Crystal, Case, Theory, Remark, Result
gaseous Me2SO2, name: dimethyl sulfone, CCSD(T)//ωB97X-D3(BJ), -, IP_vert 10.96 eV; adiabatic ionization energy 10.65 eV
gaseous Ga(NMe2)3, name: tris(dimethylamido)gallium, B2GP-PLYP-D3(BJ)//ωB97X-D3(BJ), -, IP_vert 7.68 eV
gaseous Ir(Me-amd)(CO), "name: carbonyl(N,N'-dimethylacetamidinato)iridium", PBE0-D3(BJ)//ωB97X-D3(BJ), not checked against measurements, IP_vert 6.93 eV; adiabatic ionization energy 6.70 eV; vertical electron affinity 0.69 eV; adiabatic electron affinity EA_ad (anion undergoes rearrangement) 1.25 eV; vertical detachment energy of the rearranged negative ion 2.56 eV
gaseous Ti(vinyl)4, name: tetravinyltitanium, B2GP-PLYP-D3(BJ)//ωB97X-D3(BJ), not checked against measurements; an electronic state is unsure, IP_vert 9.33 eV
gaseous SiH2(NMe2)2, name: bis(dimethylamino)silane, CCSD(T)//ωB97X-D3(BJ), not checked against measurements, IP_vert 8.37 eV; adiabatic ionization energy 7.69 eV
gaseous Si2H5(NiPr2), name: (diisopropylamino)disilane, CCSD(T)//ωB97X-D3(BJ), -, IP_vert 7.86 eV; adiabatic ionization energy 7.55 eV
gaseous AlHMe, name: hydrido(methyl)aluminium, PBE0-D3(BJ)//ωB97X-D3(BJ), not checked against measurements, IP_vert 7.48 eV; vertical electron affinity 0.51 eV; EA (adiabatic) 0.83 eV; anion vertical electron detachment energy (VEDE) 1.08 eV
gaseous WF2Cl2, name: dichlorodifluorotungsten, ωB97M-V//ωB97X-D3(BJ), not checked against measurements, IP_vert 8.76 eV; adiabatic ionization energy 8.31 eV; vertical electron affinity 1.22 eV; EA (adiabatic) 2.61 eV
gaseous Pd(hfac), name: (hexafluoroacetylacetonato)palladium, PBE0-D3(BJ)//ωB97X-D3(BJ), not checked against measurements, IP_vert 9.13 eV; adiabatic ionization energy 8.69 eV; vertical electron affinity 1.41 eV; EA (adiabatic) 1.72 eV; anion vertical electron detachment energy (VEDE) 2.56 eV
gaseous MoF5(NH2), name: amidopentafluoromolybdenum, CCSD(T)//ωB97X-D3(BJ), not checked against measurements, IP_vert 11.78 eV; adiabatic ionization energy 10.40 eV; vertical electron affinity 2.81 eV; EA (adiabatic) 3.60 eV
gaseous Te(OH)(OEt), name: ethoxo(hydroxo)tellurium, PBE0-D3(BJ)//ωB97X-D3(BJ), not checked against measurements, IP_vert 8.26 eV; adiabatic ionization energy 7.93 eV; EA (adiabatic) 1.15 eV; anion vertical electron detachment energy (VEDE) 2.59 eV
gaseous Fe(acac), name: (acetylacetonato)iron, ωB97M-V//ωB97X-D3(BJ), not checked against measurements; a ground state's spin is unsure, IP_vert 6.42 eV; adiabatic ionization energy 6.07 eV; EA (adiabatic) 0.65 eV
gaseous CoO(OH), name: hydroxooxocobalt, PBE0-D3(BJ)//ωB97X-D3(BJ), not checked against measurements; the double hybrid and the other functionals disagree, IP_vert 10.57 eV
gaseous SnBr4, name: tin tetrabromide, CCSD(T)//ωB97X-D3(BJ), not checked against measurements, IP_vert 11.00 eV; adiabatic ionization energy 10.35 eV; vertical electron affinity 1.54 eV; EA (adiabatic) 2.52 eV; anion vertical electron detachment energy (VEDE) 3.39 eV
gaseous CoCl(tmeda), name: chloro(tetramethylethylenediamine)cobalt, PBE0-D3(BJ)//ωB97X-D3(BJ), not checked against measurements, IP_vert 5.52 eV; adiabatic ionization energy 5.35 eV
gaseous BClBr, name: bromochloroboron, B2GP-PLYP-D3(BJ)//ωB97X-D3(BJ), not checked against measurements, IP_vert 8.56 eV; vertical electron affinity 0.69 eV; EA (adiabatic) 1.37 eV; anion vertical electron detachment energy (VEDE) 2.25 eV
gaseous AlH2(NH3), name: amminedihydridoaluminium, PBE0-D3(BJ)//ωB97X-D3(BJ), not checked against measurements, IP_vert 6.50 eV; adiabatic ionization energy 5.63 eV; AEA to a weakly bound anionic complex of fragments 0.25 eV; vertical photodetachment energy of the anion (loosely associated fragments) 1.43 eV
gaseous Al(iPr)2, name: diisopropylaluminium, r2SCAN-D4//ωB97X-D3(BJ), not checked against measurements, IP_vert 6.69 eV; vertical electron affinity 0.60 eV; EA (adiabatic) 0.93 eV; anion vertical electron detachment energy (VEDE) 1.16 eV
gaseous CH2=NH, name: methanimine, CCSD(T)//ωB97X-D3(BJ), -, IP_vert 10.71 eV; adiabatic ionization energy 9.90 eV
gaseous Co(MeCp)2, name: bis(methylcyclopentadienyl)cobalt, r2SCAN-D4//ωB97X-D3(BJ), the double hybrid and the other functionals disagree, IP_vert 5.22 eV; adiabatic ionization energy 5.02 eV
gaseous MoHF, name: fluorohydridomolybdenum, r2SCAN-D4//ωB97X-D3(BJ), not checked against measurements, IP_vert 8.78 eV; adiabatic ionization energy 8.70 eV; vertical electron affinity 0.54 eV; EA (adiabatic) 1.23 eV
gaseous Si(OH)(OEt)2, name: diethoxo(hydroxo)silicon, ωB97M-V//ωB97X-D3(BJ), not checked against measurements, IP_vert 7.49 eV; adiabatic ionization energy 5.93 eV; vertical electron affinity 0.56 eV; EA (adiabatic) 1.56 eV; anion vertical electron detachment energy (VEDE) 2.50 eV
gaseous GeH2(GeH3), name: (germyl)dihydridogermanium, B2GP-PLYP-D3(BJ)//ωB97X-D3(BJ), not checked against measurements, IP_vert 8.12 eV; adiabatic ionization energy 7.37 eV; vertical electron affinity 1.19 eV; EA (adiabatic) 1.99 eV; anion vertical electron detachment energy (VEDE) 2.68 eV
gaseous GaMe2F, name: fluorodimethylgallium, PBE0-D3(BJ)//ωB97X-D3(BJ), -, IP_vert 10.11 eV